First-principles data

At the r²SCAN + spin-orbit coupling + Boltzmann transport with a constant relaxation time level, PtHg2 in P4/mmm (r2SCAN structure) (remark: the same calculation in r2SCAN missed its lab check on Hall coefficients for a constant mean free path; the lattice has imaginary phonons at 295 K in one or more functionals; the mean Hall coefficient's sign depends on the scattering that is assumed) shows a low-field Hall coefficient R_0 for H ∥ a at T = 295 K of -0.353 ×10⁻¹⁰ m³/C, a normal Hall coefficient at 295 K in a weak magnetic field parallel to c (negative for n-type conduction) of 0.257 ×10⁻¹⁰ m³/C and an ordinary Hall coefficient R_0 in the weak-field limit at 295 K, averaged over directions (negative for electron-like carriers) of -0.149 ×10⁻¹⁰ m³/C.
According to r²SCAN + Boltzmann transport with a constant mean free path, MoNTa in P4/nmm (r2SCAN-optimized geometry) (remark: this method missed its lab check; the lattice has imaginary phonons at 295 K in one or more functionals; so anisotropic that a polycrystal's value can lie far from the mean) has a low-field Hall coefficient R_0 for H ∥ a at T = 295 K of -3.78 ×10⁻¹⁰ m³/C, a normal Hall coefficient at 295 K in a weak magnetic field parallel to c (negative for n-type conduction) of -1.50 ×10⁻¹⁰ m³/C and an ordinary Hall coefficient R_0 in the weak-field limit at 295 K, averaged over directions (negative for electron-like carriers) of -3.02 ×10⁻¹⁰ m³/C.
According to HSE06 + Boltzmann transport with a constant mean free path, tetragonal Si2W in I4/mmm (r2SCAN-optimized geometry) (remark: the same calculation in r2SCAN missed its lab check) has a low-field Hall coefficient R_0 for H ∥ a at T = 295 K of -12.9 ×10⁻¹⁰ m³/C, a normal Hall coefficient at 295 K in a weak magnetic field parallel to c (negative for n-type conduction) of 35.5 ×10⁻¹⁰ m³/C and an ordinary Hall coefficient R_0 in the weak-field limit at 295 K, averaged over directions (negative for electron-like carriers) of 3.22 ×10⁻¹⁰ m³/C.
At the r²SCAN + Boltzmann transport with a constant mean free path level, Pd3S in Cmcm (r2SCAN-relaxed structure, b < c < a) (remark: this method missed its lab check; the mean Hall coefficient's sign depends on the scattering that is assumed; the bands' parts of the mean Hall coefficient nearly cancel, so unequal scattering could change even its sign; so anisotropic that a polycrystal's value can lie far from the mean) shows a low-field Hall coefficient R_0 for H ∥ a at T = 295 K of -6.36 ×10⁻¹⁰ m³/C, an ordinary R_H at 295 K (H ∥ b, low-field limit, negative if electron-like) of 2.94 ×10⁻¹⁰ m³/C, a normal Hall coefficient at 295 K in a weak magnetic field parallel to c (negative for n-type conduction) of 4.18 ×10⁻¹⁰ m³/C and an ordinary Hall coefficient R_0 in the weak-field limit at 295 K, averaged over directions (negative for electron-like carriers) of 0.253 ×10⁻¹⁰ m³/C.